At the r2SCAN-D4/SMD//B3LYP-D4 with 12 explicit outer waters level, the aqueous equilibrium [Ru(C3H4N2)(H2O)5]³⁺ + C3H4N2 ⇌ [Ru(C3H4N2)2(H2O)4]³⁺ + H2O (ligand, in any protonation state: pyrazole) (remark: the same calculation in ωB97M-V/SMD missed its lab check; the method's mean absolute error on like measurements is 1.9 log units) shows a decadic logarithm of the complexation constant at 25 °C of 8.9.
At the harmonic transition-state theory on r2SCAN+rVV10//rev-vdW-DF2 level, the reaction SiH2F* → SiH2* + F* on Si-terminated tetragonal MoSi2(112) (remark: the same calculation in rev-vdW-DF2 missed its lab check on barriers) shows a log10 of the forward rate constant in s⁻¹ at 200 °C of 3.9, a log10 of the forward rate constant in s⁻¹ at 300 °C of 5.3, a log10 of the forward rate constant in s⁻¹ at 400 °C of 6.3 and a log10 kb (s⁻¹ per site, unit coverages) at 300 °C of 0.7.
According to ωB97M-V/SMD//B3LYP-D4, the aqueous cleavage of the Si-O bond of Si(CH3)3-OSiH3 (a cluster model of a low-k organosilicate) by acetic acid (associative attack at 1 molar etchant, with 3 more water molecules included explicitly) (remark: this method missed its lab check) has an electronic part (gas phase) of the Gibbs activation barrier at 25 °C of 89.9 kJ mol⁻¹, a continuum solvation component of the Gibbs free energy barrier at 25 °C of -36.5 kJ mol⁻¹, a ΔZPVE term in ΔG‡ (25 °C) of 7.0 kJ mol⁻¹, a thermal enthalpy part of the Gibbs energy barrier at 25 °C of -1.3 kJ mol⁻¹ and a −TΔS‡ at 25 °C of 56.2 kJ mol⁻¹.
According to r2SCAN + Boltzmann transport with a constant mean free path, Ru2B3 in P63/mmc (r2SCAN structure) (remark: this method missed its lab check) has an effective carrier density derived from the magnitude of the averaged Hall coefficient at 295 K of 2.86 ×10²² cm⁻³ and a Hall mobility μH at 295 K per nanometer of mean free path of 1.48 cm²/(V s).
At the scalar-relativistic Hartree-Fock level, an isolated pair of neutral Na and Ar atoms (lowest electronic state found, relative to the separate atoms) (remark: not checked against measurements) shows an interatomic potential at 0.9 Å of 81.88 eV, an interatomic potential at 1 Å of 58.82 eV, an interatomic potential at 1.1 Å of 43.24 eV, an interatomic potential at 1.2 Å of 31.56 eV, an interatomic potential at 1.3 Å of 22.55 eV and an interatomic potential at 1.4 Å of 15.81 eV.
At the r2SCAN ΔSCF on r2SCAN+rVV10 geometries level, chlorinated rutile TiO2(110), with 2.6 terminal Cl and 2.6 bridging Cl per nm² (remark: its lab check passed, but had no case like this) shows an O 1s binding energy (interior line, about 6 Å deep, referenced to the vacuum level, calibrated to one measured line) of 536.58 eV.
According to PBEsol (partly with r2SCAN force constants) + T-matrix and Boltzmann transport, the lithium interstitial in 3C-silicon carbide in F-43m (1×10²⁰ cm⁻³ of defects in the +1 charge state, neglecting phonon-carrier scattering) (remark: the same calculation in r2SCAN missed its lab check on dopants that give free carriers; the defect's scattering is probably a little low; may not be converged in the phonon mesh) has a LTC at 300 K with the defect modelled as massless and altering only the interatomic force constants of 374 W/(m·K).
According to transition-state theory on r2SCAN+rVV10, bis(ethylcyclopentadienyl)ruthenium adsorbed on a full inhibitor layer of 3-hexyne (bound by hexyne → C6H9* + ½ H2; 3.4 per nm²) on bare Co(0001) surface (1.47 nm² surface unit cell, gas-phase pressure of 10 Pa) (remark: not checked against measurements; with estimated vibrations) has a lg θeq for molecular adsorption at 250 °C, with no reactions considered of -8.0.
According to PBEsol on r2SCAN geometries, vacancy-assisted molybdenum migration in WC (tungsten carbide) in P-6m2 (W sublattice, paired with V_W, rich limits at the elemental references or the onset of spontaneous vacancy formation, other compounds not considered) (remark: the same calculation in r2SCAN missed its lab check; diffusion in real samples may be far faster) has a W-rich activation energy for diffusion via equilibrium vacancies of 10.75 eV and a C-rich activation energy for diffusion via equilibrium vacancies of 10.26 eV.
According to non-spin-polarized r2SCAN+rVV10//rev-vdW-DF2, CHCC* → CH* + C2* on CoSi(100) (remark: the same calculation in rev-vdW-DF2 missed its lab check; these minima needn't be the lowest) has a forward reaction barrier relative to the local minimum directly before the TS of 1.018 eV and a reverse activation barrier from the local minimum immediately after the transition state of 0.513 eV.
At the ωB97M-V//PBE0-D3(BJ) level, the gas-phase reaction Hf(iPr)(OMe)3 → HfH(OMe)3 + propene (remark: not checked against measurements) shows a single-step enthalpy barrier at 298 K of 146.0 kJ mol⁻¹, a GTS − G_reactants at 298 K and 1 bar, single step of 151 kJ mol⁻¹, a GTS − G_reactants at 500 K and 1 bar, single step of 153 kJ mol⁻¹ and a GTS − G_reactants at 700 K and 1 bar, single step of 155 kJ mol⁻¹.
At the r2SCAN+rVV10 level, the reaction Y-O + H2O → Y-OH + H-O of one molecule with one Y-O bond in amorphous Y2O3 (at one 2.27 Å bond picked for a low product and as typical, with the attacked Y bonded to 7 O, and the leaving O to 4 Y at angles of 93°, 123° and 133° to the bond) (remark: barely checked against measurements; a learned potential made the glass; other bonds change too; probably about 0.2 eV too low, to judge by coupled cluster on molecules; the search is unsure in glasses with a metal; the attacked bond doesn't fully break) shows a TS energy (relative to the isolated molecule and bare glass) of 0.83 eV and a barrier height from the molecule's lowest-energy configuration adjacent to the bond of 0.45 eV.